PBEsol Born-Oppenheimer dynamics gives Cd knocked out of GaP at −2.2% strain a threshold displacement energy of 7.87 eV. VASP (LDA) gives the Ga primary knock-on atom in GaP strained by +1% a threshold displacement energy of 9.12 eV, an activation energy Ea for return to the lattice site of 0.377 eV and a relaxation volume of the defect pair of -0.508 Å^3. PBEsol Born-Oppenheimer dynamics predicts that the Sn primary knock-on atom in GaAs strained by +1.5% has a threshold displacement energy of 9.22 eV. VASP (LDA) gives the In primary knock-on atom in InP strained by −2.5% a threshold displacement energy of 11.1 eV, an activation energy Ea for return to the lattice site of 0.621 eV and a relaxation volume of the defect pair of -15.3 Å^3. VASP (LDA) gives the Ge primary knock-on atom in GaAs strained by −1% a threshold displacement energy of 9.02 eV, a formation energy E_f of the Frenkel pair of 4.39 eV, an activation energy Ea for return to the lattice site of 0.826 eV and a relaxation volume of the defect pair of -3.67 Å^3. VASP (LDA) predicts that the Al primary knock-on atom in GaP strained by −1% has a threshold displacement energy of 9.61 eV, a formation energy E_f of the Frenkel pair of 5.03 eV, an activation energy Ea for return to the lattice site of 0.567 eV and a relaxation volume of the defect pair of -5.85 Å^3. VASP (LDA) predicts that the In primary knock-on atom in AlAs strained by +1.5% has a threshold displacement energy of 10.4 eV, an e-beam energy at the onset of atomic displacement of 392 keV, a formation energy E_f of the Frenkel pair of 5.28 eV and a relaxation volume of the defect pair of -2.76 Å^3. Our DFT code (PBE, frozen lattice) gives the Zn primary knock-on atom in GaP strained by −2% a threshold displacement energy of 7.86 eV, an e-beam energy at the onset of atomic displacement of 196 keV, a formation energy E_f of the Frenkel pair of 6.40 eV and an activation energy Ea for return to the lattice site of 1.46 eV. VASP (LDA) gives Sn displaced from its lattice site in Ge a threshold displacement energy of 11.1 eV, an e-beam energy at the onset of atomic displacement of 425 keV, a formation energy E_f of the Frenkel pair of 4.65 eV and an activation energy Ea for return to the lattice site of 0.947 eV. PBEsol Born-Oppenheimer dynamics gives the Tl primary knock-on atom in InP strained by −1.72% a threshold displacement energy of 8.40 eV. VASP (LDA) gives the Mg primary knock-on atom in InAs strained by −1% a threshold displacement energy of 5.38 eV, an activation energy Ea for return to the lattice site of 0.571 eV and a relaxation volume of the defect pair of -19.9 Å^3. VASP (LDA) gives knock-on displacement of germanium in germanium at a strain of +1% a threshold displacement energy of 7.35 eV, an activation energy Ea for return to the lattice site of 0.638 eV and a relaxation volume of the defect pair of -2.88 Å^3. VASP (LDA) gives Al knocked out of Si at −1% strain a threshold displacement energy of 8.25 eV, a formation energy E_f of the Frenkel pair of 4.70 eV, an activation energy Ea for return to the lattice site of 0.834 eV and a relaxation volume of the defect pair of -22.8 Å^3. VASP (LDA) gives the Tl primary knock-on atom in GaAs strained by −1.5% a threshold displacement energy of 12.9 eV, an e-beam energy at the onset of atomic displacement of 708 keV, a formation energy E_f of the Frenkel pair of 5.04 eV and a relaxation volume of the defect pair of -5.92 Å^3. VASP (LDA) gives the Tl primary knock-on atom in InSb strained by +1% a threshold displacement energy of 5.96 eV, an e-beam energy at the onset of atomic displacement of 399 keV, an activation energy Ea for return to the lattice site of 0.560 eV and a relaxation volume of the defect pair of -18.6 Å^3. PBEsol Born-Oppenheimer dynamics gives Si knocked out of SiC at −1% strain a threshold displacement energy of 24.8 eV.